Formula  Theory  ΔE_f [eV/atom]
corundum iridium sesquioxide  SCAN+rVV10  -0.47